With PBEsol on HSE06 geometries, we obtain for the complex formed by a H interstitial defect and Y at the Zr position (Hᵢ–Y_Zr) in m-zirconium oxide (charge -1, spin 1/2, about C1 symmetry, nucleus: O with 4 Zr at 2.15 to 2.26 Å, 3.87 Å from the atom with the most spin) (remark: this charge is never the stable one) an isotropic ¹⁷O hyperfine constant A_iso of 0.17 MHz, an anisotropic ¹⁷O hyperfine coupling constant b (A∥ = a + 2b) of -2.77 MHz, a ¹⁷O quadrupolar coupling constant CQ of -0.54 MHz and a local spin population from Voronoi analysis of 0.030 electrons.
Calculations on the complex formed by Hf at the Al position and F at the O position (HfAl–FO) in α-aluminium oxide (space group R-3c) (charge -1, spin 1/2, about C1 symmetry, nucleus: O with 4 Al at 1.87 to 2.01 Å, 3.32 Å from the atom with the most spin) with DD-PBE0 on HSE06 geometries yield an isotropic ¹⁷O hyperfine constant A_iso of -45.4 MHz, an anisotropic ¹⁷O hyperfine coupling constant b (A∥ = a + 2b) of -6.15 MHz, a ¹⁷O quadrupolar coupling constant CQ of 2.52 MHz and a local spin population from Voronoi analysis of 0.062 electrons.